| Crystal | Symmetry | Case | Method | Result |
|---|---|---|---|---|
| Nb₃VTa₂C₆ | C2/m, monoclinic | +2.25% biaxial strain in (100), no Poisson relaxation | r²SCAN | N(E) within ~0.4 eV of EF 0.401 states/eV per atom; energy difference ΔE with respect to the unstrained lattice 26.06 meV/atom; average of the two in-plane principal stresses (tension taken as positive) 16.17 GPa |
| Ga₄YN₅ | C2/m, monoclinic | - | PBEsol | effective mass of electrons 0.15 m₀ |
| Ru3Sb4 | C2/m | +1.5% uniaxial strain along [010] | PBEsol | maximum distance from Sb to its first-shell neighbors 2.808 angstrom; strain averaged over the two transverse directions -0.625 % |
| VTi₂ZrC₄ | Pmmm, orthorhombic | biaxial ε∥ = -1.2%, (001) plane | PBE | maximum distance from Ti to its first-shell neighbors 2.225 angstrom; relative change in the (001) interplanar spacing 0.674 % |